Computed values

As measured, ZrSSe (P-3m1) has a band gap of 1.46 eV (single crystal, n-type, approximate). MGGAC predicts that orthorhombic ZrSSe [Cmc2₁, No. 36] has a calculated Eg of 1.29 eV.
r2SCAN+D3(BJ) gives tetragonal GaAl₄N₂P₃ [I4̄m2, No. 119] a calculated Eg of 0.23 eV.